First-principles data

crystal, space group, system, method, remark, result
InSbSe4, P2/c, -, MACE-MPA-0 (machine-learned potential), doubtful: it includes the strain energy of another functional's geometry, energy relative to the P2/m ordering -6.446 meV per atom
Ca2LaInS4, Cmmm, -, PBEsol, -, energy relative to the P2/m ordering -7.455 meV per atom
Ba2SrCaS4, Imma, -, PBEsol, -, energy relative to the P2/m ordering 0.106 meV per atom
Ni2GaSnAl, Cm, -, HISS, doubtful: it includes the strain energy of another functional's geometry, energy relative to the P2/m ordering -13.70 meV per atom
ScAgSn2Se4, P1, -, HSE06, doubtful: it includes the strain energy of another functional's geometry, energy relative to the P2/m ordering -37.03 meV per atom
PbCdSn2Se4, Imma, -, MS0, doubtful: it includes the strain energy of another functional's geometry, energy relative to the P2/m ordering 0.049 meV per atom
Nb2V2Pt, Pm, Pm order with 52% unlike pairs, LDA, doubtful: it includes the strain energy of another functional's geometry, energy relative to the P2/m ordering -14.06 meV per atom
Cr2TaNbC4, Cmmm, -, PET-OMat-S (machine-learned potential), -, energy relative to the P2/m ordering 35.29 meV per atom
La4Ge2SSe, Imma, Imma order with 46% unlike pairs, r2SCAN, -, energy relative to the P2/m ordering -0.048 meV per atom
NbZrW2C4, Imma, Imma order with 62% unlike pairs, SCAN+rVV10, doubtful: it includes the strain energy of another functional's geometry, energy relative to the P2/m ordering 61.05 meV per atom
La4GeAsSe2, Imma, Imma order with 62% unlike pairs, vdW-DF-cx, doubtful: it includes the strain energy of another functional's geometry, energy relative to the P2/m ordering 3.768 meV per atom
Li2YScTe4, P-1, -, PBEsol, -, energy relative to the P2/m ordering 46.19 meV per atom
SrCaSnGeSe4, P1, -, BLYP, doubtful: it includes the strain energy of another functional's geometry, energy relative to the P2/m ordering -25.16 meV per atom
SrMgSn2Se4, Cmmm, -, HSE06, doubtful: it includes the strain energy of another functional's geometry, energy relative to the P2/m ordering -54.92 meV per atom
La4GePTe2, Imma, Imma order with 62% unlike pairs, r²SCAN+SOC, doubtful: it includes the strain energy of another functional's geometry, energy relative to the P2/m ordering 38.92 meV per atom
TaNbC2, Pm, -, SCAN, doubtful: it includes the strain energy of another functional's geometry, energy relative to the P2/m ordering 1.282 meV per atom
Cd2HfZrN4, Imma, Imma order with 46% unlike pairs, r²SCAN+rVV10+SOC, doubtful: it includes the strain energy of another functional's geometry, energy relative to the P2/m ordering 4.982 meV per atom
Sr4As2ClBr, P1, -, WC, doubtful: it includes the strain energy of another functional's geometry, energy relative to the P2/m ordering -0.606 meV per atom
MgPbSn2Te4, Imma, Imma order with 46% unlike pairs, HSE06, doubtful: it includes the strain energy of another functional's geometry, energy relative to the P2/m ordering -0.064 meV per atom
Pb4SSe2Te, Cmmm, -, r2SCAN, -, energy relative to the P2/m ordering -15.46 meV per atom
ZrSnPt2Se8, C2/m, -, HSE06, doubtful: it includes the strain energy of another functional's geometry, energy relative to the P2/m ordering -18.62 meV per atom
SrCaPb2Te4, Imma, Imma order with 62% unlike pairs, PBEsol, -, energy relative to the P2/m ordering -9.154 meV per atom; directionally averaged hole effective mass (harmonic mean) 0.146 m_e
Ga2SeS, R3m, R3m order with 33% unlike pairs, CAM-B3LYP, doubtful: it includes the strain energy of another functional's geometry, energy relative to the P2/m ordering 6.042 meV per atom
PbSn2HgSe4, Cmmm, -, PBEsol, -, energy relative to the P2/m ordering -2.623 meV per atom